First-principles data

* KPbMnCl5 (C2/c): r²SCAN+U+rVV10 electron density-of-states effective mass 3.8 mₑ, effective density of states in the conduction band at 300 K 1.9e+20 per cm³, separation between the lowest conduction band and the next one of the same spin 0.10 eV, hole effective mass 2.6 mₑ, m*_DOS,h 3.7 mₑ, effective valence band density of states (300 K) 1.8e+20 per cm³
* Mn₂PbK₃Cl₉ (P3̄m1, No. 164): r²SCAN+U+rVV10 occupied Mn 3d band center relative to the valence band maximum -2.84 eV, 3p-projected electron count per Cl site in the occupied bands 5.7, occupied Cl 3p band center relative to the valence band maximum -2.24 eV
* IrHoSi (Pnma, No. 62): r2SCAN meta-GGA mean imaginary part of the interband dielectric function from 800 to 2500 nm 22
* Y₂CeTl₃Te₆ (C2/m, No. 12): r²SCAN+rVV10 average Tl Bader charge 0.50 e, average Ce Bader charge 1.68 e, average Y Bader charge 1.86 e, average Te Bader charge -1.15 e
* La2Au2Bi (P4/mbm): r²SCAN+rVV10 La 5d partial density of states at the Fermi level per eV per La atom 0.60, La 4f partial density of states at the Fermi level per eV per La atom 0.084, Au 5d partial density of states at the Fermi level per eV per Au atom 0.033, Bi 6s partial density of states at the Fermi level per eV per Bi atom 0.041, Bi 6p partial density of states at the Fermi level per eV per Bi atom 0.20
* PuCsH₂Br₈ (P1̄, No. 2): r²SCAN+rVV10 closest H–Br contact distance 1.44 Å, closest Pu–Br contact distance 2.66 Å, closest Cs–Br contact distance 3.79 Å
* Pd6GaSe2 (I4mm): r2SCAN meta-GGA mean imaginary part of the interband dielectric function from 800 to 2500 nm 42
* Tm₅Ge₃C (P6₃/mcm, No. 193): r2SCAN meta-GGA average Tm Bader charge 1.57 e, average Ge Bader charge -1.92 e, average C Bader charge -2.09 e
* Sn₂IrY₃ (Pnma, No. 62): r2SCAN meta-GGA 4d-projected electron count per Y site in the occupied bands 2.0, barycentre of the filled part of the Y 4d band referenced to the Fermi energy -2.09 eV, 5d-projected electron count per Ir site in the occupied bands 8.1, barycentre of the filled part of the Ir 5d band referenced to the Fermi energy -2.67 eV, 5s-projected electron count per Sn site in the occupied bands 1.4, barycentre of the filled part of the Sn 5s band referenced to the Fermi energy -7.65 eV
* Sc2ZnP (Amm2): r2SCAN meta-GGA calculated energy gap 0.00 eV
* Bi₃Ni₂Te (C2/m, No. 12): r2SCAN meta-GGA C_abs/V of a small sphere in water (400–700 nm) 13 μm²/μm³, C_abs/V of a small sphere in water (700–1350 nm) 4.6 μm²/μm³
* Ni₃MgLa₂Ge₄ (P4̄m2, No. 115): r2SCAN meta-GGA La 5d partial density of states at the Fermi level per eV per La atom 0.46, La 4f partial density of states at the Fermi level per eV per La atom 0.085, Ni 3d partial density of states at the Fermi level per eV per Ni atom 0.57, Ge 4s partial density of states at the Fermi level per eV per Ge atom 0.042, Ge 4p partial density of states at the Fermi level per eV per Ge atom 0.32
* MnAgIO₆ (P312, No. 149): HSE06 hybrid DFT calculated E_g^dir 2.09 eV, calculated band gap with SOC 1.91 eV
* PuCdLiO₅ (C2/c, No. 15): r²SCAN+U average Li Bader charge 0.91 e, average Cd Bader charge 1.35 e, average Pu Bader charge 2.80 e, average O Bader charge -1.01 e
* UBe₂Ba₂O₆ (R3̄m, No. 166): HSE06 hybrid DFT largest sphere-integrated U moment magnitude 1.67 μ_B
* AlFe₈NbTa₂ (P3m1, No. 156): r2SCAN meta-GGA saturation magnetisation μ_0M_s 1.17 T, Fermi-level spin polarization 25 %
* bismuth(III) iodide (BiI₃) (P3̄1m, No. 162): r²SCAN+rVV10 average Bi Bader charge 1.19 e, average I Bader charge -0.40 e
* TiRaF₆ (R3̄m, No. 166): r²SCAN+SOC r2SCAN band gap with spin-orbit coupling 5.13 eV
* Au₂AgCa₃ (Cmmm, No. 65): r2SCAN meta-GGA cell volume per atom 23.9 Å3/atom
* Pd₅RhBa₈ (I4̄, No. 82): r2SCAN meta-GGA (remark: metallic, and in good metals electrons carry most of the heat) B/G ratio 2.35, speed of longitudinal sound waves 2.63 km/s, shear wave velocity 1.37 km/s, average sound velocity 1.53 km/s, Debye temperature 142 K, glass limit of κ_lat 0.29 W m-1 K-1
* C3H6N8Na2O4 (P-1): r²SCAN+rVV10 shifted to the HSE06 gap photon energy hν at the 1 per micron onset of direct absorption 4.64 eV, calculated absorption onset relative to the band gap 0.28 eV, photon energy hν at the 10 per micron onset of direct absorption 4.68 eV, absorption coefficient at 589 nm from direct transitions 0.00 per μm, ideal PCE at 0.5 μm absorber thickness (direct transitions only) 0.0 %
* NpCu₂Cs₃Br₉ (C2/m, No. 12): r²SCAN+rVV10 magnetic moment 0.00 μB per atom
* SnIn₂YSe₄ (P2/m, No. 10): r²SCAN+rVV10 cell volume per atom 26.9 Å3/atom
* titanium monosulphide (TiS) (I4₁md, No. 109): HSE06 hybrid DFT calculated E_g^dir 0.14 eV, calculated band gap with SOC 0.00 eV